Task: estimate the r²SCAN result for sulfur substituted on an Si site at the coincidence interface of tetragonal MoSi2(110) with Si-terminated 3C-polytype SiC(111) (solute coverage 1 atom per 0.71 nm², 4:9 coincidence cell, 0.1° rotation, SiC strained -2% and -2.3%) (remark: not checked against measurements; an idealized interface, with no sites tried inside the SiC).
Answer: impurity segregation energy at the most favourable site with respect to a substitutional lattice site in bulk MoSi2 (negative = exothermic) -2.03 eV

Task: estimate the ωB97M(2) with measured sublimation enthalpies result for the reaction Ir(acac)3(g) + 9 O3(g) → Ir(s) + 15 CO(g) + 21/2 H2(g) + 9 O2(g) (acac: acetylacetonate) (remark: the same calculation in ωB97M-V missed its lab check).
Answer: change in enthalpy on reaction, ΔH, at 298 K -21.66 eV

Task: estimate the r²SCAN result for a Ga atom (bonded to 5 O; to 4 O without the defect; 2.66 Å from the defect) at interstitial H (charge -1; as a hydroxyl; nearest metals Ga at 2.5 Å, Ga at 2.7 Å, In at 2.7 Å, In at 2.7 Å and Zn at 2.8 Å) in amorphous In-Ga-Zn oxide (In:Ga:Zn = 1:4:1) (remark: such values missed their lab check; a learned potential made the glass; metals trap two of the electrons, and in HSE06 such forms are almost never as stable as charge +1; includes a lasting rearrangement of the glass; the sign means little, as η is near 1).
Answer: C_Q(⁷¹Ga) -15.2 MHz and asymmetry parameter of the nuclear quadrupole interaction 0.92

Task: estimate the PBEsol with a finer k-mesh on r²SCAN+rVV10 geometries result for a shorted capacitor of polar (Pca21) ZrO2 (001) between Mo(110) electrodes (8 cation planes thick, bcc Mo strained to fit the film, abrupt single-domain model, polarization counted from cubic fluorite, with 1/2 O added for each outermost cation at its top interface, polarized away from the top interface) (remark: the same calculation in HSE06 missed its lab check).
Answer: electron Schottky barrier height with polarization pointing away from the interface 1.04 eV, φ_Bn at the interface where P points from the film into the electrode 1.26 eV, hole injection barrier at the electrode from which the polarization points away 2.79 eV and Schottky barrier for holes Φ_Bp (P toward the contact) 2.58 eV

Task: estimate the PBEsol ΔSCF on r²SCAN+rVV10 geometries result for an N atom (in NH; bonded to H, and to 3 Cu of the surface) of the adsorbed product of the step NH2* → NH* + H* (earlier: NH2 is adsorbed alone) on bare Cu(111) (coverage 1.14 per nm²) (remark: not checked against measurements; the product may have lower forms).
Answer: N 1s BE shift from N with 3 bonded H neighbors in NH3 vapor (WF of the adsorbate-free surface added) -3.97 eV

Task: estimate the HSE result for the point defect Ru(Ti) in rutile (titania) (charge -1, spin 1/2, about D2h symmetry, nucleus: Ru with 6 O at 2.00 to 2.05 Å, part of the defect and with the most spin) (remark: transition-metal guests' couplings missed their lab check; the orbital term is left out, and may be large).
Answer: principal ¹⁰¹Ru hyperfine coupling constant of smallest magnitude 40.0 MHz, principal ¹⁰¹Ru hyperfine coupling constant (intermediate in magnitude) 42.8 MHz, largest-magnitude principal value of the ¹⁰¹Ru hyperfine tensor 142 MHz and core-polarization contribution to the ¹⁰¹Ru Fermi-contact hyperfine term 21.8 MHz

Q: What does optB88-vdW//rev-vdW-DF2 give for HCO adsorbed on the Rh(111) surface precovered with 3.0 × 10^14 PF3/cm² (in-plane cell area 1.01 nm²) (remark: the same calculation in rev-vdW-DF2 missed its lab check on clean surfaces; an adsorbed state may be short-lived)?
A: The coverage-induced change in adsorption energy from the clean surface (positive if weaker) is -0.03 eV.

Task: estimate the r²SCAN+rVV10//rev-vdW-DF2 result for the reaction SiHCl3* → SiHCl2* + Cl* on Ni-terminated δ-Ni2Si(100) (axes b < a < c) precovered with 13.4 Si per nm² (1.05 nm² cell) (remark: not checked against measurements; the surface itself rearranges).
Answer: reaction energy at infinite separation of the adsorbed species -1.86 eV